Calculated properties

When an In atom (bonded to 5 O; 3.66 Å from the defect) at interstitial H (charge +1; as a hydroxyl; nearest metals Ga at 2.5 Å, Zn at 2.5 Å, Zn at 2.5 Å, Zn at 2.6 Å and Ga at 3.0 Å) in amorphous InGaZnO4 is calculated with HSE06 on r2SCAN geometries (remark: such values missed their lab check, which had only other elements; a learned potential made the glass), the ¹¹⁵In quadrupolar coupling constant C_Q is 228 MHz.